SiH3SiHSiH3–H bond-breaking step Si3H8* → SiH3SiHSiH3* + H* on Si-terminated NbSi2(10-12) with 7.8 CH3O nm⁻² preadsorbed, slab area 1.53 × 10⁻¹⁴ cm² per cell
functional: r2SCAN+rVV10//rev-vdW-DF2
remark: the same calculation in rev-vdW-DF2 missed its lab check on clean surfaces' barriers; the surface itself rearranges; an adsorbed state may be short-lived; it may split as it lands; the barrier may be too low, as DFT didn't follow the whole path
activation barrier from the adsorbed reactant: 2.08 eV

[VO(C5H7O2)(H2O)3]+ in aqueous media, distorted octahedral, doublet, ligand bound by 2 carbonyl O; ligand, in any protonation state: acetylacetonate
functional: B3LYP-D4/C-PCM with no outer waters
shortest bond length from V to the ligand's carbonyl O: 1.949 Å
longest bond length from V to the ligand's carbonyl O: 1.956 Å
bond length from V to oxo: 1.589 Å
shortest bond length from V to water: 2.090 Å
longest bond length from V to water: 2.311 Å

Rh(EtCp)(cod) adsorbed on Rh(211) precovered with 1.1 (EtCp) per nm², 1.78 nm² cell, cod: 1,5-cyclooctadiene
functional: RPBE//rev-vdW-DF2
remark: the same calculation in rev-vdW-DF2 missed its lab check on clean surfaces; an adsorbate's ring lies on the surface, and has nearly left its metal
adsorption energy (negative if bound): 0.48 eV

the reactant complex of the gas-phase protolysis WOF4 + CH3CH(CH3)OH → WO(CH3CH(CH3)O)F3 + HF, singlet
functional: ωB97X-D3(BJ)
H-F distance (bond that the reaction forms): 2.57 Å
H-F Mayer bond order (bond that the reaction forms): 0.00

H3PO4-mediated Si–N bond cleavage in the SiF3-N(SiH3)2 cluster model of SiN_x in water, no additional explicit H2O molecules, 1 mol/L etchant, associative route
functional: ωB97M-V/SMD//B3LYP-D4
remark: this method missed its lab check
Gibbs energy of the reactant complex relative to the separated reactants (25 °C): 28.6 kJ/mol
Gibbs energy of the first transition state relative to the separated reactants (Si-O forms, 25 °C): 29.8 kJ/mol
Gibbs energy of the first intermediate relative to the separated reactants (adduct, 25 °C): 22.4 kJ/mol
Gibbs energy of the second transition state relative to the separated reactants (H transfer, 25 °C): 44.2 kJ/mol
Gibbs energy of the second intermediate relative to the separated reactants (adduct, 25 °C): 13.7 kJ/mol
Gibbs energy of the third transition state relative to the separated reactants (Si-N breaks, 25 °C): 25.7 kJ/mol

amorphous InGaZnO4 network, reaction Zn-O + H2 → Zn-H + H-O of one molecule with one Zn-O bond, for one 2.05 Å bond chosen for a low-energy transition state, attacked Zn bonded to 4 O, leaving O bonded to 2 Ga and 2 Zn at 99°, 113° and 126° to that bond
functional: r2SCAN+rVV10
remark: this method missed its lab check on reaction energies; a learned potential made the glass; other bonds change too; the search is unsure in glasses with a metal; reducing the cations instead may be far more favourable
free energy of reaction (each gas at 1 bar, 25 °C): 1.04 eV
free energy of reaction (each gas at 1 bar, 400 °C): 1.52 eV
free energy of reaction (each gas at 1 bar, 900 °C): 2.16 eV

amorphous indium gallium zinc oxide with an atomic ratio of In:Ga:Zn = 2:1:3, Zn atom (bonded to 4 O; 3.87 Å from the defect) at an O vacancy (charge 0; the missing O was bonded to 2 In and 2 Zn; nearest metals Zn at 1.4 Å, In at 1.8 Å, Zn at 1.9 Å, In at 2.5 Å and In at 3.5 Å)
functional: r2SCAN meta-GGA
remark: not checked against measurements; a learned potential made the glass; with the core hole its sign may differ
initial-state Zn 1s binding-energy shift (relative to its element's mean in the defect-free film): 0.60 eV
initial-state Zn 1s binding-energy shift (relative to the same atom without the defect): 0.10 eV

clean (110)-oriented InP surface, N atom (in C6H18N3Ti; bonded to 2 C and Ti; one of 2 alike) of the adsorbed product of the step Ti(NMe2)4 → Ti(NMe2)3* + NMe2*, adsorbed at a surface density of 0.68 × 10¹⁴ per cm²
functional: r2SCAN on r2SCAN+rVV10 geometries
remark: the product may have lower forms
Bader charge of N (ground state): -1.22 e
Bader charge of N (with the core hole, counting its charge): -1.17 e
adsorbate's gain of Bader electrons with the core hole (which overstates the charge transfer): 0.31